Computed values

Within HSE06, Rb2ZnGeCl6 (R-3) is found to have a calculated band-gap energy of 2.72 eV.
Within HSE06, C$_{5}$H$_{6}$N$_{6}$ (P2/c) is found to have a calculated band-gap energy of 6.04 eV.
AcCuPu$_{2}$N$_{4}$ (Cmcm) was studied in HSE06, where its calculated band-gap energy equals 0.63 eV.
VFe$_{2}$Pd$_{5}$ (Pbam) was studied in r²SCAN, where its calculated band-gap energy equals 0.00 eV.
Within r2SCAN+U, NaCa$_{2}$VF$_{8}$ (Cmmm) is found to have a calculated band-gap energy of 1.86 eV.
C16H13ClOS (Cc) was studied in HSE06, where its calculated band-gap energy equals 2.47 eV.
BaLa$_{2}$CuO$_{5}$ (I4cm) was studied in r2SCAN+U, where its calculated band-gap energy equals 1.19 eV.
Mn$_{3}$Co (P4/mmm) was studied in r²SCAN, where its calculated band-gap energy equals 0.00 eV.
Within HSE06, CsKHg$_{2}$SbAs (P3m1) is found to have a calculated band-gap energy of 0.00 eV.
Ge$_{2}$TeSe (R3m) was studied in HSE06, where its calculated band-gap energy equals 0.45 eV.
NaAg$_{2}$BiO$_{4}$ (P4/nmm) was studied in r²SCAN, where its calculated band-gap energy equals 0.00 eV.
AgNi(SO$_{4}$)F (P$\bar{1}$) was studied in HSE06, where its calculated band-gap energy equals 4.82 eV.
Tl$_{2}$Ga$_{2}$Sb$_{2}$O$_{7}$ (P$\bar{3}$m1) was studied in HSE06, where its calculated band-gap energy equals 3.92 eV.
RbPuO$_{3}$ (Pm$\bar{3}$m) was studied in HSE06, where its calculated band-gap energy equals 2.57 eV.
Ba$_{5}$Ge$_{2}$Br$_{2}$ (Cmce) was studied in HSE06, where its calculated band-gap energy equals 0.46 eV.
TlInBr$_{3}$ (P2$_{1}$/c) was studied in r2SCAN+rVV10, where its calculated band-gap energy equals 3.07 eV.
Within r2SCAN+rVV10, CsAcHgTe$_{3}$ (Cmcm) is found to have a calculated band-gap energy of 1.39 eV.
Pb$_{3}$Zn$_{3}$PoO$_{6}$(PO$_{4}$)$_{2}$ (P321) was studied in HSE06, where its calculated band-gap energy equals 3.51 eV.
Within r²SCAN, EuY$_{2}$TaO$_{7}$ (Cmcm) is found to have a calculated band-gap energy of 0.62 eV.
Within HSE06, PdAu$_{2}$F$_{8}$ (C2/m) is found to have a calculated band-gap energy of 1.43 eV.
Within HSE06, Ba$_{8}$AsP$_{3}$Br$_{4}$ (R$\bar{3}$m) is found to have a calculated band-gap energy of 1.82 eV.
Rb$_{3}$AgNp$_{2}$S$_{6}$ (C2/m) was studied in HSE06, where its calculated band-gap energy equals 2.11 eV.
Within r²SCAN, WIr$_{5}$Al$_{4}$ (P4/mmm) is found to have a calculated band-gap energy of 0.00 eV.
Cu$_{4}$GeS$_{4}$ (P2$_{1}$/c) was studied in HSE06, where its calculated band-gap energy equals 1.38 eV.
Within r²SCAN, Pd$_{2}$Zn$_{2}$In (P4/mbm) is found to have a calculated band-gap energy of 0.00 eV.
Within HSE06, Sr$_{2}$PbNiO$_{5}$ (Cmc2$_{1}$) is found to have a calculated band-gap energy of 1.58 eV.
La2Th2S7 (Imm2) was studied in HSE06, where its calculated band-gap energy equals 1.36 eV.
Within HSE06, Ti4GeN3 (P63/mmc) is found to have a calculated band-gap energy of 0.00 eV.
Within HSE06, Ca$_{4}$Al$_{6}$PoO$_{12}$ (I$\bar{4}$3m) is found to have a calculated band-gap energy of 3.69 eV.
Rb$_{3}$HCl$_{2}$ (P$\bar{3}$m1) was studied in HSE06, where its calculated band-gap energy equals 4.44 eV.
Within HSE06, Fe$_{3}$Rh$_{2}$ (R$\bar{3}$m) is found to have a calculated band-gap energy of 0.00 eV.
FeAlO3 (R-3) was studied in HSE06, where its calculated band-gap energy equals 3.48 eV.